Simulation summary

1. a-In–Ga–Zn–O with cation ratio In:Ga:Zn = 2:1:3, Zn atom (bonded to 5 O; 3.58 Å from the defect) at interstitial H (charge -1; as a hydroxyl; nearest metals Zn at 2.4 Å, Ga at 2.5 Å, Ga at 2.5 Å, Ga at 2.6 Å and Zn at 3.3 Å): HSE06 on r2SCAN geometries (remark: such values missed their lab check; a learned potential made the glass; metals trap two of the electrons, and in HSE06 such forms are almost never as stable as charge +1; includes a lasting rearrangement of the glass) C_Q(⁶⁷Zn) 16.5 MHz
2. a free-standing (101) film of 6 cation layers cut from tetragonal (P42/nmc) ZrO2, indexed on a 3.6 × 3.6 × 5.2 Å cell, with 2 H2O taken up on each face, doped with 1 La for Zr and 1 interstitial H per 45 Å² cell, dopants in the outermost cation layer: PBEsol on r2SCAN+rVV10 geometries (remark: the same calculation in r2SCAN+rVV10 missed its lab check; includes a lasting rearrangement of the host) relative energy of La at this site vs. the film center (negative if more stable here) -1.769 eV per La
3. Pt [Fm-3m], in shear on (110) along [1-10], other stresses relaxed: RPBE (remark: sensitive to the electronic smearing; past the first instability in r2SCAN) τ_true at shear strain γ = 21% 3.69 GPa, τ_true at shear strain γ = 22.8% 3.65 GPa, τ_true at shear strain γ = 24.5% 3.45 GPa
4. hydroxylated monoclinic HfO2(001), with 7.6 bridging OH per nm², O atom (in C5HF6O2; bonded to C, and to Hf of the surface) of reacted hexafluoroacetylacetone (enol) (split into C5HF6O2 (on Hf) and H (on O)), coverage 0.95 per nm²: r2SCAN+rVV10 (remark: other products may be lower) length of the O–C bond 1.26 Å, O–Hf bond length to the surface 2.21 Å, vertical distance above the highest heavy atom of the adsorbate-free surface 1.0 Å
5. Os [#194], N(i) defect, minimum-energy position, CN = 4 (N–Os), via dissociation of NH3 into dissolved N and free H2: r²SCAN (remark: this method missed its lab check on heats of solution) dissolution energy neglecting zero-point vibrations 4.26 eV, ZPE-corrected solution energy 3.89 eV
6. non-crystalline GaF3, reaction Ga* + 3 F* + 2 Zn(C2H5)2(g) → Ga vacancy + GaF(C2H5)2(g) + 2 ZnF(C2H5)(g) at a top Ga atom (originally bonded to 5 F), in-plane supercell area: 1.39 nm2: r2SCAN+rVV10 (remark: this method missed its lab check on which materials etch; one site of one small amorphous model) overall reaction energy per atom removed 2.22 eV
7. ordered Hf0.5Zr0.5O2 [#4], Br(O) defect, ordered alloy, Wyckoff position 2a, neighbors: 2 Zr + 1 Hf + 1 O, mean distance 2.21 Å: HSE (remark: the carriers may be the host's own; this method missed its lab check on levels) full width at half maximum of the emission band at 300 K for hole capture at charge 0 0.58 eV
8. Co(CH2CHCH2)(CO)3* → Co(CH2CHCH2)(CO)2* + CO* on Co-precovered, Si-terminated CoSi2(111) (6.1 Co/nm²), periodic surface cell of 1.49 square nanometres: harmonic transition-state theory on optB88-vdW//rev-vdW-DF2 (remark: the same calculation in rev-vdW-DF2 missed its lab check on clean surfaces' barriers; a bond is so stretched that an adsorbate may be little more than its pieces; the barrier may be far too high, as the path may not begin at the reactant's lowest pose; may be too fast, as any rise to the separated fragments isn't counted) log10 k_fwd (s⁻¹) at 200 °C 6.0, log10 k_fwd (s⁻¹) at 300 °C 7.1, log10 k_fwd (s⁻¹) at 400 °C 7.9
9. amorphous Ga-Zn-O with Ga:Zn = 1:2, O atom (bonded to 1 Ga and 2 Zn; 3.58 Å from the defect) at an O vacancy holding two H (charge +2; as one H on metal and a hydroxyl; the missing O was bonded to 4 Zn; nearest metals Zn at 1.8 Å, Zn at 1.9 Å, Zn at 2.1 Å, Zn at 2.4 Å and Zn at 3.4 Å): r²SCAN (remark: not checked against measurements; a learned potential made the glass; without the cell's charged background, about 0.2 eV higher per unit of positive charge; with the core hole its sign may differ) initial-state O 1s core-level shift (CLS) from the mean O binding energy in the defect-free film 0.13 eV, O 1s binding energy shift in the initial-state approximation, relative to the same atom without the defect 0.22 eV
10. gaseous CuCl(OH), name: chloro(hydroxo)copper: binary-encounter-Bethe (BEB) theory on G0W0 levels//ωB97X-D3(BJ) (remark: not checked against measurements) 12 eV total electron ionisation (EI) cross-section 0.117 Å², 15 eV total electron ionisation (EI) cross-section 0.990 Å², 20 eV total electron ionisation (EI) cross-section 2.63 Å², 30 eV total electron ionisation (EI) cross-section 4.99 Å², 50 eV total electron ionisation (EI) cross-section 7.28 Å², 70 eV total electron ionisation (EI) cross-section 8.06 Å²
11. hydroxylated monoclinic ZrO2 (-111) facet with 4.5 μ-OH groups per nm², surface O atom (bonded to Zr, and to Zr of the adsorbate; 0.6 Å above the adsorbate-free surface's top heavy atom) beside the adsorbed product of the step (O)2Zr(NEtMe)2* + H2O → (O)2Zr(NEtMe)(OH)* + HNEtMe (earlier: Zr(NEtMe)4 binds at O-H and loses NEtMe as HNEtMe, then the grafted group loses NEtMe as HNEtMe to another O-H), surface coverage 0.75 nm⁻²: r2SCAN ΔSCF on r2SCAN+rVV10 geometries (remark: its lab check passed, but had no case like this; the product may have lower forms) O 1s binding energy (referenced to the vacuum level of the adsorbate-free surface, calibrated to one measured line) 533.77 eV, O 1s BE shift from the substrate signal -0.89 eV, initial-state contribution to the O 1s core-level shift relative to the substrate peak -0.93 eV, screening component of the substrate-referenced oxygen 1s binding-energy shift 0.04 eV
12. aqueous-phase HF2⁻ attack cleaving the Ti–N linkage of the TiF3-NH2 cluster representing an oxidized titanium nitride surface, microsolvated by 3 extra waters, 1 mol/L etchant, metal binds the entering ligand first: r2SCAN-D4/SMD//B3LYP-D4 (remark: this method missed its lab check; the change with temperature is unreliable; another path, with a much lower barrier, may be taken instead; the metal has fewer neighbors than in many solids, so may react far more easily than its film; the metal may hold too few waters; ωB97M-V's barriers on metals are below measured ones) log10 k (Eyring, per bond, k in s⁻¹, 80 °C, 1 M etchant) 6.0
13. aqueous cleavage of the Si-O bond of Si(OH)-O at a corner of the cube Si8O12, whose other corners bear H (a cluster model of SiO2) by HF with H3O⁺, associative mechanism, 3 additional explicit waters, preformed etchant complex at 1 mol/L: PBE0-D3(BJ)/SMD//B3LYP-D4 (remark: this method missed its lab check; in ωB97M-V/SMD it lies below a neighboring minimum, so is no barrier from that side) relative Gibbs energy of TS2 (Si-O cleavage and H transfer, 25 °C, separated reactants = 0) 66.9 kJ/mol
14. H2O2-induced oxidation in water of the In–P linkage in an In(OH)2(H2O)–PH2 cluster representing InP, 4 additional explicit water molecules, 1 M etchant, stepwise oxidation: ωB97M-V/C-PCM//B3LYP-D4 (remark: this method missed its lab check; probably too high, as this functional overestimates saddles with a long O-O bond; includes the metal's uptake of water; the metal may hold too few waters) free energy of the first TS referenced to the isolated reactants, P-O forming, O-O breaking, 2 H transferred, T = 25 °C 90.5 kJ/mol
15. gas-phase dissociative ionization e⁻ + Co(acac)(C4H6) → Co(C4H6)⁺ + acac + 2 e⁻, acac: acetylacetonato, ligand: butadiene: PBE0-D3(BJ)//ωB97X-D3(BJ) (remark: not checked against measurements) 0 K thermochemical threshold energy 10.67 eV
16. Mo-decorated Σ3 (112)[1-10] coherent twin boundary of bcc W, dopant on W site, 2.71 dopant atoms/nm²: r2SCAN + Landauer transport (remark: this method missed its lab check on pure metals' clean boundaries; may not be converged) solute-induced increase in specific grain boundary resistance -0.005 fΩ m², AR 0.990 fΩ m², average reflection probability R 45.3 %, Landauer conductance per unit area 0.4577 ×10¹⁵ S/m²